Q: What does DFT-r2SCAN give for InZrS$_{2}$ (space group P-3m1, trigonal)?
A: The Zr NQCC (absolute value) is 8.50 MHz, the highest ν$_{NQR}$(Zr) is 2.55 MHz, the S-site V$_{zz}$ is 1.69 ×10²¹ V/m², the sulfur electric field gradient (EFG) asymmetry parameter is 0.00, the S NQCC (absolute value) is 2.84 MHz and the highest ν$_{NQR}$(S) is 1.42 MHz.

Q: What does r2SCAN+rVV10 give for C$_{11}$H$_{11}$IN$_{4}$O (space group P-1, triclinic)?
A: The I NQCC (absolute value) is 68.5 MHz and the highest ν$_{NQR}$(I) is 20.3 MHz.

Task: estimate the DFT-r2SCAN result for CaLa$_{2}$RuO$_{6}$ (space group P2$_{1}$/c, monoclinic).
Answer: La NQCC (absolute value) 62.8 MHz, highest ν$_{NQR}$(La) 13.4 MHz, Ru-site V$_{zz}$ 16.6 ×10²¹ V/m², ruthenium electric field gradient (EFG) asymmetry parameter 0.93, Ru NQCC (absolute value) 184 MHz and highest ν$_{NQR}$(Ru) 49.2 MHz

Task: estimate the DFT-r2SCAN result for HfZrCu6 (space group R-3).
Answer: Zr NQCC (absolute value) 27.1 MHz, highest ν$_{NQR}$(Zr) 8.14 MHz, Cu-site V$_{zz}$ -4.07 ×10²¹ V/m², copper electric field gradient (EFG) asymmetry parameter 0.35, Cu NQCC (absolute value) 21.6 MHz and highest ν$_{NQR}$(Cu) 11.0 MHz

Task: estimate the r2SCAN+U result for CaLaFe$_{2}$O$_{6}$ (space group P2$_{1}$/m, monoclinic).
Answer: La NQCC (absolute value) 29.2 MHz and highest ν$_{NQR}$(La) 5.80 MHz

Task: estimate the DFT-r2SCAN result for SrPdPtIn$_{2}$ (space group P4/nmm, tetragonal).
Answer: Pd NQCC (absolute value) 109 MHz and highest ν$_{NQR}$(Pd) 32.8 MHz

Q: What does DFT-r2SCAN give for GdRu4Sn6 (space group I-42m)?
A: The Ru NQCC (absolute value) is 59.9 MHz and the highest ν$_{NQR}$(Ru) is 17.9 MHz.

Q: What does r2SCAN+rVV10 give for La$_{4}$BiNS$_{2}$ (space group Cmcm, orthorhombic)?
A: The N NQCC (absolute value) is 0.415 MHz, the highest ν$_{NQR}$(N) is 0.347 MHz, the S-site V$_{zz}$ is -0.92 ×10²¹ V/m², the sulfur electric field gradient (EFG) asymmetry parameter is 0.74, the S NQCC (absolute value) is 1.54 MHz and the highest ν$_{NQR}$(S) is 0.835 MHz.

Task: estimate the DFT-r2SCAN result for BiCuW$_{2}$O$_{8}$ (space group P-1, triclinic).
Answer: Cu NQCC (absolute value) 43.2 MHz, highest ν$_{NQR}$(Cu) 22.4 MHz, W-site V$_{zz}$ 20.9 ×10²¹ V/m² and tungsten electric field gradient (EFG) asymmetry parameter 0.77

Q: What does DFT-r2SCAN give for V$_{2}$MoB$_{4}$ (space group Immm, orthorhombic)?
A: The Mo NQCC (absolute value) is 2.45 MHz and the highest ν$_{NQR}$(Mo) is 0.702 MHz.

Task: estimate the DFT-r2SCAN result for TiV$_{6}$Al (space group Amm2, orthorhombic).
Answer: Al NQCC (absolute value) 2.61 MHz and highest ν$_{NQR}$(Al) 0.725 MHz

Task: estimate the DFT-r2SCAN result for CuScSnSeS$_{2}$ (space group Cmcm, orthorhombic).
Answer: Sc NQCC (absolute value) 6.78 MHz, highest ν$_{NQR}$(Sc) 1.44 MHz, Sn-site V$_{zz}$ 5.72 ×10²¹ V/m², tin electric field gradient (EFG) asymmetry parameter 0.10, Se-site V$_{zz}$ -9.89 ×10²¹ V/m² and selenium electric field gradient (EFG) asymmetry parameter 0.74

Q: What does DFT-r2SCAN give for KBa$_{2}$ReN$_{4}$ (space group P2$_{1}$, monoclinic)?
A: The Re NQCC (absolute value) is 521 MHz and the highest ν$_{NQR}$(Re) is 150 MHz.

Q: What does r2SCAN+U give for MgZnMnSiO$_{6}$ (space group Cmce, orthorhombic)?
A: The Zn NQCC (absolute value) is 10.4 MHz, the highest ν$_{NQR}$(Zn) is 3.09 MHz, the Mn-site V$_{zz}$ is -4.55 ×10²¹ V/m², the manganese electric field gradient (EFG) asymmetry parameter is 0.14, the Mn NQCC (absolute value) is 36.3 MHz and the highest ν$_{NQR}$(Mn) is 10.8 MHz.

Task: estimate the DFT-r2SCAN result for La$_{4}$ZnAl (space group C2/m, monoclinic).
Answer: Al NQCC (absolute value) 2.60 MHz and highest ν$_{NQR}$(Al) 0.778 MHz

Task: estimate the DFT-r2SCAN result for ScTi$_{2}$Ta (space group P4/mmm, tetragonal).
Answer: Ti NQCC (absolute value) 11.4 MHz, highest ν$_{NQR}$(Ti) 2.45 MHz, Ta-site V$_{zz}$ 14.6 ×10²¹ V/m², tantalum electric field gradient (EFG) asymmetry parameter 0.00, Ta NQCC (absolute value) 1119 MHz and highest ν$_{NQR}$(Ta) 240 MHz